Calculated properties

DFT-HSE06 predicts that interstitial H in amorphous InGaZnO4 of low density (5.53 g/cm³) (mean over sites) (remark: a learned potential made the glass; not checked against measurements) has a lowest single-hop barrier, charge +1, proton hopping to another O of 0.68 eV.
HSE06-D3(BJ)//r2SCAN+rVV10 predicts that the reaction O-H* + Hf(OiPr)4 → O-Hf(OiPr)3* + iPrOH (Hf(OiPr)4 = tetraisopropoxohafnium) at a full inhibitor layer of bis(dimethylamino)dimethylsilane (bound by SiMe2(NMe2)2 + H* → SiC4H12N* + C2H7N; 2.1 per nm²) on a-SiO2 (4.1 OH/nm²) (slab cell with a surface area of 1.45 nm²) (remark: not checked against measurements; one patch of a glass that a learned potential made; the slab has a lower form) has a ΔE, separated reactants → adsorbed products of -0.75 eV.
DFT-PBEsol gives diffusion of the Au_Cu-V_Cu complex in copper (path: the lowest for long-range travel) an Em of 0.83 eV.
r2SCAN on r2SCAN+rVV10 geometries predicts that a surface O atom (bonded to 3 Ti; 3.4 Å below the surface's top heavy atom; one of 6 alike) of fluorinated anatase TiO2(101), with 5.2 terminal F and 5.2 bridging F per nm² has a Bader effective charge of oxygen in the ground state of -1.16 e and a net Bader charge of the core-ionized oxygen atom, core-hole charge included of -0.76 e.
r2SCAN-D4//ωB97X-D3(BJ) predicts that the gas-phase dissociative ionization e⁻ + Mo(NtBu)2(NH2) → Mo(NtBu)2 + NH2⁺ + 2 e⁻ (remark: not checked against measurements; a ground state's spin is unsure) has a 0 K thermochemical limit for the reaction of 15.03 eV.
CCSD(T)//ωB97X-D3(BJ) predicts that the dissociation of ZrCl2(NH2) into ZrCl(NH2) and Cl in the gas phase (remark: not checked against measurements; a ground state's spin is unsure) has a bond dissociation energy at 0 K of 5.46 eV.
DD-PBE0 on HSE06 geometries predicts that a vacancy–Si defect pair (VAl–SiAl) in α-aluminum oxide (q = -1, S = 1/2, approximately C1 symmetry) has a spin population summed over all Al atoms of -0.02 electrons, a spin population summed over all O atoms of 1.02 electrons and a spin population summed over all Si atoms of 0.00 electrons.
r2SCAN ΔSCF on HSE06 geometries predicts that an O atom (bonded to 2 Si at 1.64 to 1.65 Å with an angle of 141°; 4.1 Å from the defect's centre; 0.1 Å into the Si from the interface) at a Si dangling bond (backed by three Si) (charge 0; spin moment 1 μB; 0.7 Å into the Si from the interface) in a stack of Si(001)–HfSiO4 interface (remark: atoms' shifts narrowly missed their lab check; one small model of the interface; the mean of any spin-split line; includes this model's interface dipole) has an O 1s binding energy shift relative to the average inside the defect-free amorphous HfSiO4 of -0.37 eV.
scalar-relativistic Hartree-Fock predicts that an isolated pair of neutral Zn and Te atoms (lowest electronic state found, relative to the separate atoms) (remark: not checked against measurements) has an interaction energy ΔE_int at 0.7 Å of 741.0 eV, an interaction energy ΔE_int at 0.8 Å of 455.4 eV, an interaction energy ΔE_int at 0.9 Å of 277.6 eV, an interaction energy ΔE_int at 1 Å of 169.8 eV, an interaction energy ΔE_int at 1.1 Å of 105.7 eV and an interaction energy ΔE_int at 1.2 Å of 67.25 eV.
LAK on r2SCAN geometries predicts that a Zn atom (neighbours O at 1.91, 1.99 and 2.06 Å; H at 1.69 Å; nearest metal Zn at 2.89 Å; 1.69 Å from the defect) at an O vacancy holding one H (charge +1; as H on metal; the missing O was bonded to 1 In and 3 Zn; nearest metals Zn at 1.7 Å, Zn at 1.9 Å, In at 2.2 Å, Zn at 2.5 Å and Ga at 3.6 Å) in amorphous In-Ga-Zn oxide (In:Ga:Zn = 1:1:4) (remark: such values missed their lab check; a learned potential made the glass) has a ⁶⁷Zn quadrupolar coupling constant C_Q of 35.9 MHz and an asymmetry parameter η of the electric field gradient tensor of 0.27.
detailed balance with unit sticking on rev-vdW-DF2 gives SiF3I(ads) on PtSi(011) (b < a < c setting) with outermost Si layer (remark: this method missed its lab check on binding energies) a log10 of the rate constant for desorption in s⁻¹ at 200 °C of 13.2, a log10 of the rate constant for desorption in s⁻¹ at 300 °C of 13.6 and a log10 of the rate constant for desorption in s⁻¹ at 400 °C of 13.9.
DFT-HSE06 gives an O vacancy with added H and F near the interface of amorphous HfO2 on amorphous InGaZn4O7 (0.2 Å into the amorphous HfO2 from interface 1) (remark: one site in one model; the defect moves or rebonds away from this site; a lower structure may be missing; includes a wider rearrangement of the stack; not checked against measurements) a binding energy (positive if bound) relative to a free H atom and a free F atom (charge +2 before and after) of 7.06 eV, a binding energy (positive if bound) relative to a free H atom and a free F atom (Fermi level at the VBM of amorphous InGaZn4O7) of 7.06 eV, a binding energy (positive if bound) relative to a free H atom and a free F atom (Fermi level at mid-gap of amorphous InGaZn4O7) of 7.06 eV and a binding energy (positive if bound) relative to a free H atom and a free F atom (Fermi level at the CBM of amorphous InGaZn4O7) of 7.06 eV.